Simulation summary

We ran LAK on r2SCAN geometries on an O atom (bonded to 1 In, 1 Ga and 1 Zn at 1.82 to 2.09 Å) (the higher in coupling of 2 such) in reduced-density amorphous InGaZnO4 (ρ = 5.24 g cm⁻³) (melt-quench model no. 5, without defects) (remark: such values missed their lab check; a learned potential made the glass; the sign means little, as η is near 1) and found that its ¹⁷O quadrupole coupling constant (C_Q) is 5.08 MHz.

When Sn on Al's site next to a vacancy of Al in wurtzite AlN (space group P63mc) (in the lowest form on its migration path) is calculated with PBEsol (remark: a rival form or path lies close; not checked against measurements), the min eig(Pij), elastic dipole tensor, q = -2, EF − E_VBM = 0 (positive for expansion) is -2.3 eV, the elastic dipole tensor, middle principal component, q = -2, EF at VBM, positive if the defect expands the lattice is 24.4 eV and the largest eigenvalue of the defect force-dipole tensor at charge -2, with the Fermi level at the valence band edge (positive when the defect expands the lattice) is 24.5 eV.

We ran ωB97M(2)//PBE0-D3(BJ) on the gas-phase reaction AsMe2(hmds) → AsMe2 + hmds (hmds: bis(trimethylsilyl)amido) (remark: not checked against measurements) and found that its bond dissociation enthalpy at 298 K is 303.5 kJ/mol.

We ran r2SCAN on Au on Ni's site in amorphous Ni50Zr50 (mean over sites) (remark: a learned potential made the glass) and found that its Bader charge of Au is -1.86 e, its QTAIM atomic volume of Au is 25.8 Å³, its local moment on the Au atom is 0.0 μB and its first-neighbour distance of the Au atom is 2.65 Å.

When MoO2Cl on Mo(110) with 8.0 preadsorbed O atoms per nm² (1.12 nm² of surface per periodic cell) is calculated with optB88-vdW//rev-vdW-DF2 (remark: the same calculation in rev-vdW-DF2 missed its lab check on clean surfaces; the layer rearranges into a higher form than its reference, and a lower one may exist; an adsorbed state may be short-lived), the change in adsorbate binding energy from the clean surface (positive = weakened, negative = strengthened) is 1.34 eV.

When Cr_{Ti} in anatase TiO2 (charge-state-specific ground-state geometry) is calculated with HSE06 (remark: not checked against measurements), the relaxation volume in charge state -1 with the Fermi level at the valence band maximum is -0.3 Å³ and the defect relaxation volume in charge state -1 at EF = E_CBM is -0.1 Å³.

We ran r2SCAN on a freestanding 1.72-nm-thick (110)-oriented thin film of PtAl (space group P213) (30 atomic planes, both surfaces truncated at the Al plane 0.65 Å above the next Al/Pt plane) (remark: not checked against measurements) and found that its formation energy per atom relative to the parent bulk crystal at 0 K is 0.203 eV per atom and its surface excess energy based on nominal area at 0 K is 1.93 J/m².

We ran CCSD(T)//ωB97X-D3(BJ) on WOBr3⁺ formation from gas-phase WOBr4 (e⁻ + WOBr4 → WOBr3⁺ + Br + 2e⁻) (remark: not checked against measurements; some of this molecule's thresholds have a large triples correction) and found that its thermochemical threshold at 0 K is 9.81 eV.

When an O atom (bonded to 3 In and 1 Zn; 3.75 Å from the defect) at interstitial H (charge +1; as a hydroxyl; nearest metals Zn at 2.2 Å, In at 2.5 Å, In at 2.5 Å, Zn at 2.7 Å and In at 2.8 Å) in a-In-Zn-O (cation ratio In:Zn = 5:1) is calculated with r2SCAN (remark: not checked against measurements; a learned potential made the glass; without the cell's charged background, about 0.2 eV higher per unit of positive charge; with the core hole its sign may differ), the initial-state O 1s binding energy relative to the average for oxygen in the defect-free film is -0.27 eV and the O 1s BE shift (initial state only, same atom, defective minus pristine) is 0.00 eV.

When a pair of neutral F and Cd atoms in vacuum (lowest electronic state found, unrestricted calculation) is calculated with scalar-relativistic Hartree-Fock (remark: unlike r2SCAN's), the number of excess majority-spin electrons at a distance of 0.2 Å is 3 and the number of excess majority-spin electrons at a distance of 0.35 Å is 3.

We ran rev-vdW-DF2 on the surface reaction Ru(C2H5)(ads) + H(ads) → Ru(ads) + C2H6(ads) on Ru(10-11) (remark: the saddle is only one stage's, and another may be higher; DFT didn't follow the whole path) and found that its Ru-C bond length in the transition state (breaking bond) is 2.13 Å, its C-H bond length in the transition state (forming bond) is 1.57 Å, its ν‡ (magnitude of the imaginary frequency, fixed slab) is 836 cm⁻¹, its Q_ads^TS (Bader, net) is 0.04 e and its ΔZPE‡ (forward) is -0.01 eV.

We ran B3LYP-D4/C-PCM on the third transition state in the aqueous cleavage of the Si-Ge bond of SiH(SiH3)2-GeH3 (a cluster model of SiGe) by F⁻ (3 further explicit waters, etchant at 1 mol/L, associative path; at this point: Si-O forms and H transfer) and found that its length of the Si–Ge bond to the leaving group is 4.204 Å, its imag. freq. (abs. value) is 1306 cm⁻¹, its length of the partially formed Si-O bond is 1.949 Å and its angle between the incoming and leaving groups at the reaction center is 44 deg.

When Si(OEt)4 adsorbed on bare Co(0001) (molecular adsorbate, areal density 0.68 nm⁻²) is calculated with r2SCAN+rVV10 (remark: this method missed its lab check), the E_ads (negative for stable adsorption) is -1.62 eV.

We ran r2SCAN on wurtzite-type GaN with lutetium substituted on 8.33% of the cation sites ((0001) film, equibiaxial strain -3%, one SQS realization, cell contents Ga44Lu4N48) (remark: not checked against measurements) and found that its longitudinal acoustic velocity along c (open circuit) is 7.72 km/s.

When wurtzite ZnO(10-10) (initially clean) at a coverage of 8.9 HCl/nm² (simulation cell with a 1.34 nm² cross-section parallel to the surface) is calculated with r2SCAN+rVV10 (remark: a rebuilt layer, which a real surface needn't reach; from a provisional projection), the ⟨ICOHP⟩ of intact O–Zn back bonds, before modification, surface O sites taking up 1 added H is -2.33 eV and the ICOHP_avg,after of retained O–Zn back bonds for surface O coordinated by 1 added H is -2.00 eV.

When a C atom (in C10H24N3W; bonded to 3 H and N; one of 2 alike) of the adsorbed product of the step O-H* + W(NtBu)2(NMe2)2 → O-W(NtBu)2(NMe2)* + HNMe2 on α-cristobalite SiO2(101) with 4.9 single silanols per nm² (coverage 0.61 per nm²) is calculated with r2SCAN ΔSCF on r2SCAN+rVV10 geometries (remark: not checked against measurements; the product may have lower forms), the core-level C 1s binding-energy shift (relative to C bonded to 3 H and N in gaseous W(NtBu)2(NMe2)2) is 0.36 eV, the initial-state part of the C 1s shift (relative to C bonded to 3 H and N in gaseous W(NtBu)2(NMe2)2) is 0.85 eV and the final-state (screening) part of the C 1s shift (relative to C bonded to 3 H and N in gaseous W(NtBu)2(NMe2)2) is -0.49 eV.